Computed values

DFT (PBEsol) predicts that a neutral Pt antisite on the Ru site (Pt_Ru) (next to 3 Rh and 9 Ru) in Pt₂RhRu₃ (P3m1) (cell size N_atoms = 54) has a density of states N(E) averaged over approximately EF ± 0.4 eV of 1.081 states/eV per atom.
hybrid DFT (HSE06) predicts that Te on the Cl site (Te_Cl) (site 1 of 2) in PbAgCs₂Cl₆ (I4/m) (1 in every 18 substituted) has a density of states N(E) averaged over approximately EF ± 0.4 eV of 0.251 states/eV per atom.